Simulation summary

crystal & space group & functional & enthalpy of formation [eV per atom] \\
\hline
NaAgPb2F11 & P-1 & r2SCAN & -2.1 \\